Simulation summary

C₁₆H₂₂Br₂N₂ in P-1 by r2SCAN+rVV10 => 4p orbital population per Br atom (occupied states) 5.7, VBM-referenced center of mass of the occupied Br 4p partial DOS -0.23 eV